DFT results

hafnium niobium carbide HfNb5C6 [#12] by r2SCAN -> elastic constant (C44) 233 GPa, elastic constant (C55) 237 GPa, elastic constant (C66) 204 GPa, elastic constant (C15) -39.1 GPa, elastic constant (C25) 36.2 GPa, elastic constant (C35) 2.6 GPa
SrCaLa2Ni [P4/mmm] by r2SCAN -> elastic constant (C11) 48.0 GPa, elastic constant (C12) 30.0 GPa, elastic constant (C13) 16.1 GPa, elastic constant (C33) 48.2 GPa, elastic constant (C44) 14.2 GPa, elastic constant (C66) 14.1 GPa
(C4H10O2N)Cl·H2O [P1] by r²SCAN+rVV10 -> elastic constant (C11) 34.0 GPa, elastic constant (C12) 9.7 GPa, elastic constant (C13) 13.2 GPa, elastic constant (C22) 22.2 GPa, elastic constant (C23) 8.8 GPa, elastic constant (C33) 28.1 GPa
Eu-Al compound EuAl2 [#227] by r2SCAN -> elastic constant (C11) 127 GPa, elastic constant (C12) 27.5 GPa, elastic constant (C44) 47.2 GPa
Mn [#63] by r2SCAN -> elastic constant (C44) 39.1 GPa, elastic constant (C55) 46.2 GPa, elastic constant (C66) 51.1 GPa
SrIr4Si3 [P4/mmm] by r2SCAN -> elastic constant (C11) 291 GPa, elastic constant (C12) 147 GPa, elastic constant (C13) 68.3 GPa, elastic constant (C33) 172 GPa, elastic constant (C44) 68.7 GPa, elastic constant (C66) 155 GPa
Zr4InGaC2 [P-6m2] by r2SCAN -> elastic constant (C11) 273 GPa, elastic constant (C12) 69.5 GPa, elastic constant (C13) 66.7 GPa, elastic constant (C33) 235 GPa, elastic constant (C44) 82.6 GPa
neodymium rhodium germanide NdRhGe [#62] by r2SCAN -> elastic constant (C11) 184 GPa, elastic constant (C12) 74.2 GPa, elastic constant (C13) 108 GPa, elastic constant (C22) 179 GPa, elastic constant (C23) 86.1 GPa, elastic constant (C33) 101 GPa
CaZr(AsO4)2 [#12] by r2SCAN -> elastic constant (C11) 74.7 GPa, elastic constant (C12) 49.2 GPa, elastic constant (C13) 29.4 GPa, elastic constant (C22) 197 GPa, elastic constant (C23) 50.5 GPa, elastic constant (C33) 98.9 GPa
Fe-Rh-Ir compound FeRhIr4 [#47] by r2SCAN -> elastic constant (C11) 579 GPa, elastic constant (C12) 222 GPa, elastic constant (C13) 146 GPa, elastic constant (C22) 486 GPa, elastic constant (C23) 231 GPa, elastic constant (C33) 571 GPa
Y5PdIn4 [P4/mmm] by r2SCAN -> elastic constant (C11) 89.5 GPa, elastic constant (C12) 50.9 GPa, elastic constant (C13) 58.5 GPa, elastic constant (C33) 85.3 GPa, elastic constant (C44) 43.9 GPa, elastic constant (C66) 40.9 GPa
palladium platinum arsenide Pd3PtAs8 [#148] by r2SCAN -> elastic constant (C15) 0.3 GPa